Calculated properties

1. scandium tantalum oxide ScTaO4 (space group I-4m2, tetragonal): PBEsol average volume per atom 13.1 Å³ per atom